With AM05, we obtain for Ge3Sn8C (P3m1) (+3% biaxial strain in the (0001) plane, other dimensions held) a density of states within about 0.4 eV of the Fermi level of 0.176 states/eV per atom.

Calculations on C$_{12}$H$_{12}$N$_2$Te$_2$ (P-1) (at 4 GPa) with rVV10 yield a theoretical band gap of 0.85 eV.

Calculations on Ti2NbMoSe8 (Cm) with rVV10 yield a density of states within about 0.4 eV of the Fermi level of 0.605 states/eV per atom, a spin polarisation near the Fermi level of 9.96 % and a largest spin moment on one atom of 0.419 μB.

Calculations on Cs$_3$AsF$_6$ (Fm-3m) with GGA-PBEsol yield a formation energy of -2.52 eV/atom.